Compound	Space group	Method	Real relative permittivity (n² − k²) at 633 nm	Imaginary part of the relative permittivity at 633 nm
AuCu₂Y₂	C2/m, monoclinic	r²SCAN	-9.8	12
Mo₂PdV₃	P4/mmm, tetragonal	r²SCAN	-11	31
Zr	Ibam, orthorhombic	r²SCAN	-2.7	30
Cr₂Te₃	P-31c, trigonal	r²SCAN	7.2	10
AsPdSr	I4₁md, tetragonal	r²SCAN	2.1	13
YRhSn	Pnma	r²SCAN	4.4	17
AuSn₃	I4/mmm, tetragonal	r²SCAN	-38	31
CaRhZn	Pnma, orthorhombic	r²SCAN	-3.2	18
MgPd4Sn3	I4/mmm	r²SCAN	-8.8	11
NbTa₁₄W	Cmmm, orthorhombic	r²SCAN	-3.2	8.3
Cu7Ag2	I4/mmm	r²SCAN	-12	7.0
Ga₄Ru₅Zr	P4/mmm, tetragonal	r²SCAN	7.1	13